{"formula": "5-layer stack of MoS2 in AbA BcB CaC AcA CbC stacking", "case": "stacking notation starts at the bottom, capitals mark anions", "xc": "rev-vdW-DF2", "remark": "not checked against measurements", "spacing between the facing atomic planes of layers 1 and 2 (from the bottom) [Å]": 3.018, "spacing between the facing atomic planes of layers 2 and 3 (from the bottom) [Å]": 3.017, "spacing between the facing atomic planes of layers 3 and 4 (from the bottom) [Å]": 3.041, "spacing between the facing atomic planes of layers 4 and 5 (from the bottom) [Å]": 3.019}